Calculations on Hf3VRh2 in P4/mmm with r2SCAN meta-GGA yield a D(EF) of 0.68 per eV per atom. Calculations on Zr3ZnGa3 in C2/m with r2SCAN meta-GGA yield a D(EF) of 0.44 per eV per atom. Calculations on Ga₅Pt₂ in C2/c, No. 15 with r2SCAN meta-GGA yield a D(EF) of 0.18 per eV per atom. With r2SCAN meta-GGA, we obtain for Sn₂PdLa in Cmcm, No. 63 a D(EF) of 0.42 per eV per atom.